Simulation summary

When F4GaHg (P2/m) is calculated with r²SCAN, the optical dielectric constant is 2.67, the lowest zone-centre optical mode frequency is -73 1/cm and the highest zone-centre vibrational frequency including the LO shift is 635 1/cm.
When Rb3TaO4 (P213) is calculated with r²SCAN, the optical dielectric constant is 2.66.
When CdNa4Sb2 (R-3m) is calculated with r²SCAN, the optical dielectric constant is 6.12.
We ran HSE06 on Rb2NaInF6 (Fm-3m) and found that its optical dielectric constant is 2.02, its lowest zone-centre optical mode frequency is 27 1/cm and its highest zone-centre vibrational frequency including the LO shift is 507 1/cm.
We ran r²SCAN on Pb2SeBr2 (P-3m1) and found that its optical dielectric constant is 6.83.
We ran r²SCAN on Mg2O4Ti (Cmmm) and found that its optical dielectric constant is 3.74, its lowest zone-centre optical mode frequency is 98 1/cm and its highest zone-centre vibrational frequency including the LO shift is 759 1/cm.
We ran r²SCAN on BiCl2F2Rb (Cmcm) and found that its optical dielectric constant is 3.24.
When Ca7Mg5O24Te4 (R3) is calculated with r²SCAN, the optical dielectric constant is 3.42, the lowest zone-centre optical mode frequency is 55 1/cm, the highest zone-centre vibrational frequency including the LO shift is 783 1/cm and the mean infrared-active phonon frequency is 70 1/cm.